Calculations on a single Co adatom supported on a WS₂ monolayer sheet (not reacted with the substrate) with PBEsol (remark: the same calculation in r2SCAN+rVV10 missed its lab check) yield an energy required to remove the adatom from the surface to vacuum as a free atom of 3.17 eV.

With r2SCAN ΔSCF on r2SCAN+rVV10 geometries, we obtain for a C atom (in C9H24HfN3; bonded to 3 H, N and Hf) of the adsorbed product of the step Hf(NEtMe)4 → Hf(NEtMe)3* + NEtMe* on bare β-Si3N4(0001) (coverage 0.67 per nm²) (remark: its lab check passed, but had no case like this; the surface is metastable, as it has a lower form; the product may have lower forms) a C 1s BE (vs. E_vac of the adsorbate-free surface, one-point calibration to experiment) of 292.68 eV.

Calculations on the gas-phase reaction Cu(hfac)2 + NH3 → Cu(NH2)(hfac) + Hhfac (hfac: hexafluoroacetylacetonato) with PBE0-D3(BJ) (remark: not checked against measurements) yield a ΔH_rxn at 298 K of 107.0 kJ/mol and an entropy of reaction at 298 K and 1 bar of 60 J/(mol K).

With ωB97M-V//PBE0-D3(BJ), we obtain for the gas-phase reaction Fe(CO)4(CNMe) → Fe(CO)4 + CNMe (CNMe: methyl isocyanide) (remark: this method missed its lab check; unsure, as CCSD(T) disagrees; a ground state's spin is unsure) a BDE at 298 K of 154.7 kJ/mol, a Gibbs free energy change of the reaction at 298 K and 1 bar of 105 kJ/mol, a Gibbs free energy change of the reaction at 500 K and 1 bar of 68 kJ/mol and a Gibbs free energy change of the reaction at 700 K and 1 bar of 32 kJ/mol.